First-principles data

the O_2Ge≡Si• center near the SiO2/Ge(001) interface (1.1 Å into the amorphous SiO2 from interface 2) was studied in HSE06 (remark: one site in one model; one charge is only metastable; a nearby site is lower; a lower state of another sort isn't counted; this method missed its lab check), where its E(0/-1) − EV, with EV of amorphous SiO2 equals 4.66 eV and its (0/-1) charge transition level below the CBM of amorphous SiO2 equals 2.81 eV.
Within optB88-vdW//rev-vdW-DF2, CH3CH(CH3)OH adsorbed on Rh(111) precovered with 1.9 (MeCp) per nm² (1.57 nm² cell) (remark: the same calculation in rev-vdW-DF2 missed its lab check on clean surfaces; the clean surface's cell may differ in width; it binds differently on the clean surface) is found to have a change in E_ads with respect to the pristine surface (positive = less strongly bound) of 0.05 eV.
The reaction O-H* + (O)2SiHCl* → (O)3SiH* + HCl (later ligand exchange; following O-H* + SiHCl3 → O-SiHCl2* + HCl and then O-H* + O-SiHCl2* → (O)2SiHCl* + HCl; the grafted Si is bonded to two O of the surface) on OH-terminated α-Al2O3(0001) with a bridging-OH coverage of 15.3 per nm² (1.37 nm² cell) was studied in RPBE//r²SCAN+rVV10 (remark: not checked against measurements), where its reaction energy with products at infinite separation equals 0.40 eV.
Within r²SCAN+rVV10, a rutile-type GeO2(110) slab with 0.9 HCl per nm² adsorbed on its originally bare surface (1.07 nm² cell) (remark: sensitive to the slab's thickness) is found to have a number of broken back bonds per cell of 0.
Within transition-state theory on ωB97M-V//r²SCAN+rVV10, the ligand transfer F* + BCl3 → Cl* + BFCl2, which hands Cl to a top Ga atom (originally bonded to 5 F; already with 2 Cl in place of as many F) on GaF3(01-12), fivefold site (2.01 nm² cell) (remark: r2SCAN+rVV10 missed its lab check on barriers; a higher saddle may lie on the way; other bonds change too; the saddle covers only a later part of the step) is found to have a log10 of the rate per empty site in s⁻¹ for gas-phase reactant at 1 Torr crossing the barrier at 250 °C of -6.7, a log10 of the rate per empty site in s⁻¹ for gas-phase reactant at 1 Torr crossing the barrier at 350 °C of -5.5, a log10 of the first-order rate constant in s⁻¹ for reaction of the adsorbed reactant at 150 °C of -9.8, a log10 of the first-order rate constant in s⁻¹ for reaction of the adsorbed reactant at 250 °C of -5.4 and a log10 of the first-order rate constant in s⁻¹ for reaction of the adsorbed reactant at 350 °C of -2.5.
Within r²SCAN, Al2SiO5/GaN(0001) interface with a nearby oxygen vacancy (3.3 Å into the amorphous Al2SiO5 from interface 1, the Ga face, (0001), of GaN against Al2SiO5, at a site bonded to 2 Al + 1 Si) (remark: one site in one model; shallow levels aren't counted; includes a wider rearrangement of the stack; a lower structure may be missing) is found to have a q (E_VBM ≤ EF ≤ E_CBM, GaN) of 2 e.
Within PBEsol on r²SCAN+rVV10 geometries, a freestanding ZrO2 membrane with (100) faces and 6 cation layers, derived from the polar oIII polymorph (Pca2_1) (polar axis c, 1×2 cell, bare, doped with 1 Zn for Zr and 1 O vacancy per 51 Å² cell, dopants in the outermost cation layer) (remark: the same calculation in r2SCAN+rVV10 missed its lab check; the doped film is only metastable with the dopants in the middle; includes a rearrangement of a face with the dopants in the middle) is found to have an E_seg, energy with the dopant at the segregated site minus that with it at the film center of -1.611 eV per Zn.
An O atom (bonded to 1 In and 3 Zn at 1.90 to 2.26 Å) in amorphous indium-zinc oxide (1:2 In:Zn) (defect-free, quenched sample 6) was studied in r²SCAN with semicore states (remark: such values missed their lab check; a learned potential made the glass), where its ¹⁷O NMR quadrupolar coupling parameter C_Q equals -2.13 MHz.
Zn/Sn co-doped zinc-blende AlN (12.5% Zn and 12.5% Sn, as fractions of cation sites) (stress-free, one quasi-random Al36Zn6Sn6N48 cell) was studied in r²SCAN+rVV10 (remark: not checked against measurements), where its energy referenced to the wurtzite polymorph equals -0.4 meV per formula unit.
Within r²SCAN, the V_Si–S complex in cobalt monosilicide (CoSi) in P213, cubic (S next to 7 Co and 6 Si) (remark: not checked against measurements; the small cell strains the interstitial, raising its energy) is found to have an interstitial S–vacancy binding energy without zero-point correction (positive = attractive) of 7.44 eV and an interstitial S–vacancy binding energy including zero-point energy (positive = attractive) of 7.47 eV.
An O atom (bonded to 1 In, 1 Ga and 1 Zn; 2.99 Å from the defect) at two interstitial H from a split H2 (charge 0; as one H on metal and a hydroxyl; the metals nearest to either H are Zn at 1.6 Å, In at 2.7 Å, In at 2.8 Å, Zn at 2.8 Å and In at 3.1 Å) in amorphous In-Ga-Zn oxide (In:Ga:Zn = 2:1:2) was studied in r²SCAN (remark: such values missed their lab check; a learned potential made the glass), where its ¹⁷O NMR quadrupolar coupling parameter C_Q equals 4.77 MHz and its quadrupolar asymmetry parameter ηQ equals 0.54.
A Zn atom (bonded to 5 O; to 6 O without the defect; 3.68 Å from the defect) at an O vacancy holding two H (charge +2; as one H on metal and a hydroxyl; the missing O was bonded to 1 In and 2 Zn; nearest metals Zn at 1.9 Å, Zn at 2.0 Å, In at 2.1 Å, In at 3.3 Å and Ga at 3.4 Å) in amorphous In-Ga-Zn oxide (In:Ga:Zn = 3:1:2) was studied in r²SCAN (remark: not checked against measurements; a learned potential made the glass; without the cell's charged background, about 0.2 eV higher per unit of positive charge; with the core hole its sign may differ), where its initial-state Zn 1s core-level binding energy shift relative to the Zn average in the defect-free film equals -0.26 eV and its Zn 1s BE shift (initial state only, same atom, defective minus pristine) equals 0.07 eV.
Sb_i in amorphous Ti42Si8N50 (relaxed from the largest voids, mean over sites) was studied in PBEsol on r²SCAN geometries (remark: the same calculation in r2SCAN missed its lab check; a learned potential made the glass; the glass settled further at some sites; single hops understate the barrier to diffusion), where its energy barrier of the most facile single hop equals 2.32 eV and its transition-state solution energy for the easiest hop, relative to bulk antimony equals 2.43 eV.
Within PBEsol on HSE06 geometries, Co in an interstitial position next to Sn on a lattice site (Co_i–Sn_Si) in diamond cubic silicon (charge +1, spin 1, about C2v symmetry) is found to have a combined contribution of all cobalt atoms to the net spin magnetisation of 1.31 electrons, a combined contribution of all silicon atoms to the net spin magnetisation of 0.69 electrons and a combined contribution of all tin atoms to the net spin magnetisation of 0.01 electrons.
Within r²SCAN on HSE06 geometries, an Al-site vacancy next to Si on the Al site (V_Al–Si_Al) in wurtzite aluminum nitride (charge 0, spin 1, about C1 symmetry, nucleus: Si with 4 N at 1.69 to 1.80 Å, part of the defect, 5.01 Å from the atom with the most spin) (remark: the isotropic part lacks core polarization) is found to have a ²⁹Si a_iso of 0.62 MHz and an anisotropic ²⁹Si hyperfine constant b (A∥ = a + 2b) of -0.20 MHz.
Within HSE06, Mn on the Hf site (Mn_Hf) in ordered Hf0.5Zr0.5O2 in Pc, monoclinic (polar orthorhombic phase, Hf and Zr in alternate (001) planes, charge +1, spin 2, about C1 symmetry, nucleus: Mn with 6 O at 1.87 to 1.99 Å, part of the defect and with the most spin) (remark: not checked against measurements; a state with opposed spins is lower; the ground state is unsure) is found to have an e²Qq/h (⁵⁵Mn) of -10.9 MHz and an electric field gradient asymmetry parameter of 0.88.
Within RPBE, F transport along the (10-11)/[1-210] symmetric tilt grain boundary in hexagonal close-packed Ru (remark: the same calculation in r2SCAN missed its lab check) is found to have a solute segregation energy from the preferred site in bulk ruthenium (negative for binding) of -0.70 eV.
*AlI3 → *AlI2 + *I on Ni2Al3(10-11) (Al-terminated) was studied in harmonic transition-state theory on rev-vdW-DF2 (remark: this method missed its lab check on barriers; it probably has a faster way to split), where its log10 k_fwd (s⁻¹) at 200 °C equals 10.2, its log10 k_fwd (s⁻¹) at 300 °C equals 10.7, its log10 k_fwd (s⁻¹) at 400 °C equals 11.0, its log10 of the reverse reaction rate per site in s⁻¹ at unit coverages and 300 °C equals 9.6 and its log10 of the reactive sticking coefficient at 300 °C equals 0.0.
tetragonal (P42/nmc) HfO2 with Gd on 6.25% of the cation sites and compensating vacancies on 1.56% of the O sites (clamped to the polar phase's (111) plane at +3% biaxial strain, in its own lowest orientation, one quasi-random Hf30Gd2O63 cell) was studied in LDA (remark: the same calculation in r2SCAN+rVV10 missed its lab check; the tetragonal cell is distorted, and is tetragonal only on average), where its energy relative to the polar orthorhombic Pca2_1 film equals -15.9 meV per formula unit.
interstitial Cl in amorphous InGaZnO4 (cooled at 3 K/ps) (at a site where it rests at charge -1 as a chloride ion, with Cl bonded to Zn at 2.47 Å, Zn at 2.59 Å, Zn at 2.83 Å, Fermi level at the conduction band minimum, against ½Cl2) was studied in DD-PBE0 (remark: a learned potential made the glass; not checked against measurements; one site in one model; includes a lasting rearrangement of the glass), where its energy required to form the defect in charge state -1 equals -1.15 eV.
Within RPBE//rev-vdW-DF2, H elimination from the amidinate complex Ir(Me-amd)(CO)2* to Ir(CH3NC(CH3)NCH2)(CO)2* + H* on the Al-covered (11.2 per nm²) (111) face of iridium (1.61 nm² cell, Me-amd: N,N'-dimethylacetamidinate) (remark: the barrier may be far too high, as the path may not begin at the reactant's lowest pose; the search may have missed a lower arrangement of the layer; only an estimate, as no saddle converged) is found to have an apparent activation energy relative to the gas-phase reactant of -0.59 eV.
The reaction Nb-O + H2S → Nb-SH + H-O of one molecule with one Nb-O bond in amorphous Nb2O5 (at one 1.94 Å bond picked as typical, with the attacked Nb bonded to 7 O, and the leaving O to 2 Nb at an angle of 166° to the bond) was studied in PBE0-D3(BJ) on r²SCAN+rVV10 geometries (remark: the same calculation in r2SCAN+rVV10 missed its lab check on reaction energies; a learned potential made the glass; other bonds change too; the search is unsure in glasses with a metal; the attacked bond doesn't fully break), where its energy change on reaction, starting from the free gas and the gas-free glass (negative when favoured) equals 0.19 eV.
Within r²SCAN, Ti-for-Al substitution at the coincidence-site-lattice interface of θ-CuAl2(001) (Al-terminated) and α-quartz SiO2(0001) (O-terminated) (one solute atom per 1.08 nm², matched at 3:5 surface cells, rotated by 15°, SiO2 strained by 3.5% and -0.4%) (remark: not checked against measurements; an idealized interface, with no sites tried inside the SiO2; the partner has distorted; the conductor would break within itself first; the fracture surfaces are metastable; the bare oxygen-rich face may have a lower form) is found to have an energy to move a solute from a substitutional site in bulk CuAl2 to the CuAl2 fracture surface (negative if bound) of -0.07 eV.
An O atom (bonded to 4 Zn; 3.72 Å from the defect) at an O vacancy (charge +2; the missing O was bonded to 3 Ga; nearest metals Ga at 1.8 Å, Ga at 1.8 Å, Ga at 2.3 Å, Zn at 3.3 Å and Zn at 3.4 Å) in amorphous gallium-zinc oxide (1:1 Ga:Zn) was studied in LAK on r²SCAN geometries (remark: such values missed their lab check; a learned potential made the glass; includes a lasting rearrangement of the glass), where its ¹⁷O NMR quadrupolar coupling parameter C_Q equals 2.81 MHz.